Simulation summary

AlB2-type ZrB2 (space group P6/mmm, no. 191), -0.8% biaxial strain parallel to (11-20) | r²SCAN | density of states within about 0.2 eV of the Fermi level 0.099 states/eV per atom | Drude plasma energy (mean over directions) 4.533 eV | resistivity times mean free path, ρλ (mean over directions) 23.19 10⁻¹⁶ Ω m² | energy relative to the unstrained cell 2.511 meV/atom | mean in-plane stress, positive in tension -4.981 GPa